Q: What does SCAN give for AlB2N2Sb (Cm) (remark: doubtful: the gap is so narrow that the bands may be crossed or inverted)?
A: The theoretical band gap is 0.1 eV.

Q: What does SevenNet-0 (machine-learned potential) give for W3MoO12 (P4) (-2% uniaxial strain along [001])?
A: The elastic strain energy is 3.727 meV per atom and the σ (uniaxial, tension positive) is -4.410 GPa.

Q: What does DFT (PBEsol) give for shandite Sn<sub>2</sub>Ni<sub>3</sub>S<sub>2</sub> (under 5 GPa pressure)?
A: The mean density of states in a window of roughly ±0.2 eV centred on E<sub>F</sub> is 0.482 states/eV per atom.

Q: What does DFT (PBEsol) give for monoclinic Cu<sub>2</sub>BaAs<sub>2</sub> (#12) (remark: doubtful: it includes the strain energy of another functional's geometry)?
A: The E<sub>form</sub> is -0.5 eV per atom.

Task: estimate the DFT (PBE) result for hexagonal WN (tungsten mononitride) (#194) (uniaxially strained by +2.25% along [1-100], zero transverse strain).
Answer: average nearest-neighbour interatomic distance 2.186 Å, shortest W–neighbor distance in the first coordination shell 2.165 Å and d<sub>max</sub> from W to its first coordination shell 2.253 Å

Q: What does r2SCAN meta-GGA give for trigonal AlGaAsSb (#156) (uniaxially strained by -1% along [1-100])?
A: The elastic strain energy is 0.820 meV per atom and the σ (uniaxial, tension positive) is -1.017 GPa.

Q: What does PET-OMat-S+D3(BJ) (machine-learned potential) give for rhombohedral ordered InTe<sub>0.5</sub>Se<sub>0.5</sub> (#160)?
A: The polycrystalline shear modulus in the Voigt-Reuss-Hill approximation is 14.16 GPa, the isotropic Young's modulus in the Voigt–Reuss–Hill (VRH) scheme is 35.70 GPa, the C<sub>11</sub> is 55.65 GPa, the C<sub>12</sub> is 19.95 GPa, the C<sub>13</sub> is 11.50 GPa and the C<sub>33</sub> is 35.13 GPa.

Task: estimate the r2SCAN meta-GGA result for CaF2-type In<sub>2</sub>Pt.
Answer: theoretical band gap 0.0 eV

Task: estimate the PET-OMat-S (machine-learned potential) result for YbGeP2 (P3m1) (at 1 GPa).
Answer: mean atomic volume 25 A^3/atom

Task: estimate the r2SCAN meta-GGA result for Sr2NiF6 (Cmce).
Answer: maximum spin magnetic moment on a single atom 1.770 μB

Task: estimate the PET-OMat-S (machine-learned potential) result for Hf2Ti3N5 (I4/mmm) (+2.4% uniaxial strain along [001]).
Answer: mean atomic volume 11 A^3/atom

Task: estimate the revPBE result for trigonal ordered Sc<sub>0.5</sub>Al<sub>0.5</sub>N (#156).
Answer: mean atomic volume 13 A^3/atom

Q: What does r2SCAN meta-GGA give for tetragonal Re<sub>3</sub>P (#121)?
A: The E<sub>form</sub> is 0.0 eV per atom.

Task: estimate the r2SCAN meta-GGA result for triclinic Li<sub>3</sub>InAs<sub>2</sub>Mo<sub>2</sub>O<sub>14</sub> (#2).
Answer: electron effective mass m* 3.72 m_0

Task: estimate the DFT (PBE) result for simple cubic elemental silicon.
Answer: mean density of states in a window of roughly ±0.2 eV centred on E<sub>F</sub> 0.433 states/eV per atom

Q: What does PET-OMat-S (machine-learned potential) give for tetragonal Sn<sub>5</sub>HfN<sub>8</sub> (#82)?
A: The E<sub>form</sub> is 0.0 eV per atom.

Q: What does DFT (PBE) give for cubic Co<sub>5</sub>CuTe<sub>8</sub> (#216)?
A: The mean density of states in a window of roughly ±0.4 eV centred on E<sub>F</sub> is 0.483 states/eV per atom.

Task: estimate the rev-vdW-DF2 result for monoclinic ordered Sn<sub>0.25</sub>Ge<sub>0.75</sub>Se (#6) (ε<sub>biax</sub> = +0.75% in the (001) plane).
Answer: orientationally averaged effective hole mass (harmonic average) 0.407 m_0, elastic strain energy 0.659 meV per atom and average of the two in-plane principal stresses (tension taken as positive) 0.650 GPa

Q: What does HSE06@PBE give for Cd3ZnS4 (Pm) (-0.5% biaxial strain in the (001) plane)?
A: The theoretical band gap is 2.2 eV.

Q: What does AM05 give for TiAs (Fm-3m)?
A: The E<sub>form</sub> is -0.9 eV per atom.
Experimentally, TiAs (P63/mmc) has a formation enthalpy of -0.7758 eV/atom.

Task: estimate the DFT (PBEsol) result for cubic SnO (tin(II) oxide) (#225).
Answer: polycrystalline shear modulus in the Voigt-Reuss-Hill approximation 24.03 GPa, isotropic Young's modulus in the Voigt–Reuss–Hill (VRH) scheme 67.04 GPa, ν (Hill average) 0.395, longitudinal wave speed c<sub>L</sub> in a polycrystal 4.447 km/s, polycrystalline transverse sound velocity 1.854 km/s and θ<sub>D</sub> from the mean sound velocity 247.8 K
In experiments on SnO (P4/nmm), the Debye temperature is 229 K (for Sn, Mössbauer Debye temperature of Sn site, Mössbauer spectroscopy).

Q: What does r2SCAN meta-GGA give for rhombohedral HfZrSn<sub>2</sub>O<sub>6</sub> (#160)?
A: The orientationally averaged effective hole mass (harmonic average) is 0.965 m_0.

Q: What does DFT (PBE) give for CuGaW2O8 (P2) (-2% uniaxial strain along [100]) (remark: doubtful)?
A: The orientationally averaged effective hole mass (harmonic average) is 3.035 m_0.

Task: estimate the HSE06@PBE result for monoclinic Zn<sub>2</sub>SnMgO<sub>4</sub> (#12) (under 4 GPa pressure).
Answer: theoretical smallest valence-to-conduction band gap at the same k-point 2.026 eV

Q: What does DFT (PBE) give for CuPt-ordered InP<sub>0.5</sub>As<sub>0.5</sub>?
A: The C<sub>44</sub> is 24.33 GPa, the ν (Hill average) is 0.281, the Vickers hardness (empirical model) is 4.128 GPa, the longitudinal wave speed c<sub>L</sub> in a polycrystal is 4.268 km/s, the polycrystalline transverse sound velocity is 2.355 km/s and the θ<sub>D</sub> from the mean sound velocity is 256.5 K.

Q: What does PBE+D4 give for trigonal LiAgClBr (#156)?
A: The lowest zone-centre optic mode frequency (negative when imaginary) is -152.4 cm⁻¹.

Task: estimate the DFT-LDA result for cubic ZrO<sub>2</sub> (zirconium(IV) oxide) (#225).
Answer: B<sub>0</sub> 271 GPa
Experiment gives ZrO2 (cubic, Fm-3m) a bulk modulus of 239 GPa (film, nanostructure, nanocrystalline, 5-10 nm grains, stabilizer-free, derived from indentation, nanoindentation).

Q: What does MACE-MPA-0 (machine-learned potential) give for rhombohedral WSrBa<sub>2</sub>O<sub>6</sub> (#148) (uniaxially strained by -0.5% along [0001])?
A: The mean atomic volume is 17 A^3/atom.

Q: What does rigid-ion Morse (force field) give for orthorhombic TiGeSi<sub>2</sub>O<sub>8</sub> (#44)?
A: The mean atomic volume is 9 A^3/atom.

Task: estimate the PET-OMat-S (machine-learned potential) result for orthorhombic AlIn<sub>4</sub>N<sub>4</sub>As (#44).
Answer: mean atomic volume 17 A^3/atom

Q: What does DFT (PBE) give for rocksalt lead monotelluride (#225) (ε<sub>biax</sub> = -1% in the (110) plane)?
A: The elastic strain energy is 1.764 meV per atom and the average of the two in-plane principal stresses (tension taken as positive) is -0.793 GPa.

Q: What does r2SCAN meta-GGA give for α-AlF3 (R-3c)?
A: The D<sub>calc</sub> is 3.259 g/cc, the average nearest-neighbour interatomic distance is 1.801 Å, the a-axis length is 4.874 Å, the c lattice constant is 12.48 Å and the average Al-site bond length (6 nearest neighbors) is 1.801 Å.
Experiment gives AlF3 (R-3c) a density of 3.07 g/cm³ (288 to 298 K) and a = 4.92, c = 12.48 Å (D0_14).